Simulation summary

A neutral Ti vacancy defect (VTi) in Ta3TiC4 (Pm-3m) (32-atom cell) was studied in GGA-PBE, where its mean outward shift of the defect site's first shell of neighbours equals 0.057 Å and its largest shift of a host atom equals 0.057 Å. A neutral Cd-on-Mg antisite (site 2 of 3) in Mg5CdO6 (C2/m) (36-atom cell) was studied in GGA-PBE, where its mean outward shift of the defect site's first shell of neighbours equals 0.124 Å and its largest shift of a host atom equals 0.174 Å.